r²SCAN+rVV10 run on coherent, periodic multilayer of rock-salt-type MgO and ZnO with layers parallel to (111), fully relaxed R-3m cell, repeat of 3 + 1 cation layers (remark: not checked against measurements) finished: CN_eff(Zn) = 6, largest Zn displacement magnitude u_max from ideal positions = 0.00 Å, largest O displacement magnitude u_max from ideal positions = 0.04 Å